{"formula": "CrCo2LiO4", "sg": "P-1, #2", "xc": "r2SCAN+U", "calculated density [g/cm³]": 5.41, "energy relative to competing phases [meV atom⁻¹]": 36}
{"formula": "ytterbium telluride", "sg": "F-43m, #216", "xc": "r2SCAN+rVV10", "calculated density [g/cm³]": 5.86, "atomization energy per atom [eV/atom]": 3.81}
{"formula": "Au2CrO6", "sg": "C2/c", "xc": "PBE", "calculated density [g/cm³]": 3.87, "energy relative to competing phases [meV atom⁻¹]": 87, "atomization energy per atom [eV/atom]": 3.90}
{"formula": "AlTlO2", "sg": "R32, #155", "xc": "r2SCAN", "calculated density [g/cm³]": 7.35, "energy relative to competing phases [meV atom⁻¹]": -17}
{"formula": "Sn5Sr3", "sg": "Cmcm, #63", "xc": "PBE", "calculated density [g/cm³]": 5.54, "energy relative to competing phases [meV atom⁻¹]": -22, "atomization energy per atom [eV/atom]": 3.15, "electronic density of states at the Fermi level N(EF) [per eV per atom]": 0.44}
{"formula": "Mo6SrSe2S6", "sg": "R-3, #148", "xc": "r2SCAN", "calculated density [g/cm³]": 5.63, "atomization energy per atom [eV/atom]": 4.85, "electronic density of states at the Fermi level N(EF) [per eV per atom]": 0.339}
{"formula": "lithium orthoniobate", "sg": "P-3m1, #164", "xc": "r2SCAN", "calculated density [g/cm³]": 3.13, "atomization energy per atom [eV/atom]": 5.41}
{"formula": "lead bromide", "sg": "Cmce, #64", "measured": "PbBr2 (Pnma): cohesive energy 166.3 kcal/mol; PbBr2 (orthorhombic, Pnma): density 6.69 g/cm³ (298 K)", "xc": "PBE", "calculated density [g/cm³]": 4.77, "energy relative to competing phases [meV atom⁻¹]": -569, "atomization energy per atom [eV/atom]": 2.84}